- initially unpassivated InP(110) with bromine adsorbed to an areal density of 4.1 atoms/nm², 1.47 nm^2 surface supercell: r2SCAN+rVV10 (remark: a rebuilt layer, which a real surface needn't reach) mean Bader charge before the modification (surface In bonded to 1 Br of the added atoms) 0.90 e, mean Bader charge after the modification (surface In bonded to 1 Br of the added atoms) 1.09 e, mean length of the intact back bonds to P before the modification (surface In bonded to 1 Br of the added atoms) 2.538 Å, mean length of the intact back bonds to P after the modification (surface In bonded to 1 Br of the added atoms) 2.585 Å
- initially bare rutile SnO2(110), after replacing 7.0 O per nm² by 2 F each, 1.29 nm² cell: r2SCAN+rVV10 (remark: a rebuilt layer, which a real surface needn't reach; sensitive to the slab's thickness) mean Bader charge before the modification (surface Sn bonded to 2 F of the added atoms) 2.55 e, mean Bader charge after the modification (surface Sn bonded to 2 F of the added atoms) 2.68 e, mean length of the intact back bonds to O before the modification (surface Sn bonded to 2 F of the added atoms) 2.084 Å, mean length of the intact back bonds to O after the modification (surface Sn bonded to 2 F of the added atoms) 2.047 Å
- hydroxylated α-Al2O3(1-102), with 4.1 terminal OH and 4.1 bridging OH per nm², after replacing 8.2 OH per nm² by F, 1.22 nm^2 surface supercell: r2SCAN+rVV10 (remark: a rebuilt layer, which a real surface needn't reach; the starting surface has a lower form) mean Bader charge before the modification (lifted surface Al bonded to 3 F of the added atoms) 2.58 e, mean Bader charge after the modification (lifted surface Al bonded to 3 F of the added atoms) 2.61 e, mean length of the intact back bonds to O before the modification (lifted surface Al bonded to 3 F of the added atoms) 1.932 Å, mean length of the intact back bonds to O after the modification (lifted surface Al bonded to 3 F of the added atoms) 1.737 Å
- fluorinated TiO2(anatase)(001), 4.7 nm⁻² terminal F, loaded with 0.8 nm⁻² HF, 1.28 nm^2 surface supercell: r2SCAN+rVV10 (remark: a rebuilt layer, which a real surface needn't reach) mean Bader charge before the modification (surface O bonded to 1 H of the added atoms) -1.08 e, mean Bader charge after the modification (surface O bonded to 1 H of the added atoms) -1.10 e, mean length of the intact back bonds to Ti before the modification (surface O bonded to 1 H of the added atoms) 1.825 Å, mean length of the intact back bonds to Ti after the modification (surface O bonded to 1 H of the added atoms) 1.780 Å
- bare Ru(10-10) following fluorine adsorption, 1.1 × 10¹⁴ cm⁻² F added, 0.92 nm^2 surface supercell: r2SCAN+rVV10 (remark: r2SCAN+rVV10's magnetism here may be an artefact) mean Bader charge before the modification (surface Ru bonded to 1 F of the added atoms) -0.04 e, mean Bader charge after the modification (surface Ru bonded to 1 F of the added atoms) 0.22 e, mean length of the intact back bonds to Ru before the modification (surface Ru bonded to 1 F of the added atoms) 2.627 Å, mean length of the intact back bonds to Ru after the modification (surface Ru bonded to 1 F of the added atoms) 2.645 Å
- HCl-adsorbed rutile GeO2(110) (surface density 0.9 HCl nm⁻², no preadsorbed species), 1.07 nm^2 surface supercell: r2SCAN+rVV10 (remark: sensitive to the slab's thickness) mean Bader charge before the modification (surface O bonded to 1 H of the added atoms) -1.23 e, mean Bader charge after the modification (surface O bonded to 1 H of the added atoms) -1.25 e, mean length of the intact back bonds to Ge before the modification (surface O bonded to 1 H of the added atoms) 1.787 Å, mean length of the intact back bonds to Ge after the modification (surface O bonded to 1 H of the added atoms) 1.927 Å
- initially bare NbN(100), after adsorbing 7.7 H per nm², 0.78 nm² cell: r2SCAN+rVV10 (remark: a rebuilt layer, which a real surface needn't reach) mean Bader charge before the modification (lifted surface N bonded to 3 H of the added atoms) -1.72 e, mean Bader charge after the modification (lifted surface N bonded to 3 H of the added atoms) -1.15 e
- initially bare tetragonal SrTiO3(001), TiO2-ended, after replacing 2.5 O per nm² by S, 1.21 nm^2 surface supercell: r2SCAN+rVV10 (remark: a rebuilt layer, which a real surface needn't reach) mean Bader charge before the modification (surface Ti bonded to 1 S of the added atoms) 2.30 e, mean Bader charge after the modification (surface Ti bonded to 1 S of the added atoms) 2.19 e, mean length of the intact back bonds to O before the modification (surface Ti bonded to 1 S of the added atoms) 1.931 Å, mean length of the intact back bonds to O after the modification (surface Ti bonded to 1 S of the added atoms) 1.890 Å
- initially unpassivated GaAs(110) with oxygen adsorbed to an areal density of 0.7 atoms/nm², 1.35 nm^2 surface supercell: r2SCAN+rVV10 (remark: a rebuilt layer, which a real surface needn't reach) mean Bader charge before the modification (surface Ga bonded to 1 O of the added atoms) 0.69 e, mean Bader charge after the modification (surface Ga bonded to 1 O of the added atoms) 0.97 e, mean length of the intact back bonds to As before the modification (surface Ga bonded to 1 O of the added atoms) 2.431 Å, mean length of the intact back bonds to As after the modification (surface Ga bonded to 1 O of the added atoms) 2.535 Å
- initially bare GaN(10-10), after adsorbing 18.3 H per nm², 0.99 nm² cell: r2SCAN+rVV10 (remark: a rebuilt layer, which a real surface needn't reach) mean Bader charge before the modification (lifted surface Ga bonded to 4 H of the added atoms) 1.68 e, mean Bader charge after the modification (lifted surface Ga bonded to 4 H of the added atoms) 1.10 e
- a rearranged form of bare C54-TiSi2(001), after adsorbing 23.0 O per nm², 1.57 nm² cell: r2SCAN+rVV10 (remark: a rebuilt layer, which a real surface needn't reach) mean Bader charge before the modification (lifted surface Ti bonded to 4 O of the added atoms) 1.29 e, mean Bader charge after the modification (lifted surface Ti bonded to 4 O of the added atoms) 2.24 e, mean length of the intact back bonds to Si before the modification (lifted surface Ti bonded to 4 O of the added atoms) 2.698 Å, mean length of the intact back bonds to Si after the modification (lifted surface Ti bonded to 4 O of the added atoms) 2.583 Å
- 4H-SiC(11-20), clean before adsorbing 11.2 H nm⁻², 1.07 nm^2 surface supercell: r2SCAN+rVV10 mean Bader charge before the modification (surface C bonded to 1 H of the added atoms) -2.77 e, mean Bader charge after the modification (surface C bonded to 1 H of the added atoms) -2.20 e, mean length of the intact back bonds to Si before the modification (surface C bonded to 1 H of the added atoms) 1.795 Å, mean length of the intact back bonds to Si after the modification (surface C bonded to 1 H of the added atoms) 1.872 Å